Computed values

At the WC level, the neutral v(B) defect (site 2 of 2) in rhombohedral Ga3B2P5 (R3m) (30-atom cell) shows a theoretical HOMO-LUMO gap of 0.000 eV. At the DFT (LDA) level, the neutral Te(Cd) defect (site 4 of 6) in trigonal Cd2STe (P3m1) (36-atom cell) shows a theoretical HOMO-LUMO gap of 0.149 eV. At the optB88-vdW level, the Pt(Zr) defect in monoclinic zirconium triselenide (P21/m) (25% Pt) shows a theoretical HOMO-LUMO gap of 0.000 eV. According to DFT-PBEsol, O substituting for F (2-fold site) in YCoF5 (C2/c) (1 in 20) has a theoretical HOMO-LUMO gap of 0.057 eV. At the r²SCAN+D3(BJ)-ATM level, monoclinic Ga3In3As4Sb2 (Pm) shows a theoretical HOMO-LUMO gap of 0.000 eV. At the DFT-r2SCAN level, Nb2AsP (P1) shows a theoretical HOMO-LUMO gap of 0.000 eV. According to DFT-PBEsol, Si substituting for As (site 3 of 5) in In4Ga4P3As5 (Pm) (1 in 10) has a theoretical HOMO-LUMO gap of 0.000 eV. According to DFT-r2SCAN, the Ga(Hg) defect (site 3 of 4) in monoclinic Zn3Hg4Se2Te5 (Cm) (1 in 12) has a theoretical HOMO-LUMO gap of 0.000 eV.